According to r2SCAN, In_Ti in barium silver titanium fluoride (BaAg2TiF8) (space group P2/m) (on 1 of 4 sublattice sites) has a total spin magnetic moment of the cell of 1 μ_B and a max. atomic spin moment ms of 0.136 μ_B.

At the PBEsol level, Mg_In in CuIn2Bi2 intermetallic (space group C2/c) (on 1 of 12 sublattice sites) shows a ΔE_sub of -0.3 eV.

At the MACE-MPA-0 (machine-learned potential) level, HfCrRuAl (space group F-43m) shows a lowest ω_opt(Γ) (< 0 if imaginary) of 165.8 cm^-1.

At the LDA level, neutral V_Sr in Sr2SnO4 (strontium orthostannate) (space group Pbam) (28-atom simulation cell) shows a total spin magnetic moment of the cell of 2 μ_B and a max. atomic spin moment ms of 0.419 μ_B.

According to r2SCAN, ordered RbCl0.2I0.8(0 0 1) (space group Immm) (film thickness 12.7 Å) has a surface energy γ of 0.2 J m-2.

At the PBEsol level, a (1 0 0)-oriented surface of Hf2CuIn intermetallic (space group I4/mmm) (film thickness 8.8 Å) shows a surface energy γ of 1.8 J m-2.

At the r2SCAN level, neutral P_Ga (site 2 of 4) in Ga4NP3 (space group P3m1) (32-site supercell, all Δμ = 0 relative to the elemental phases) shows an energy of formation of 1.8 eV.

According to PBEsol, neutral V_S (site 1 of 2) in calcium lanthanum sulfide (CaLa5S8) (space group I-4) (28-site supercell, all Δμ = 0 relative to the elemental phases) has an energy of formation of 4.0 eV.